Calculated properties

We ran LDA (VWN) on rhombohedral ZnSiO3 [R32] ((0001) plane strained biaxially by -1.5%) and found that its computed band gap is 3.4 eV.